compound, space group, theory, average partial charge on zinc by Bader partitioning [e], average partial charge on gallium by Bader partitioning [e], average partial charge on tin by Bader partitioning [e]
Sn₂GaZn, P4/mmm, DFT (r2SCAN), 0.04, -0.03, 0.00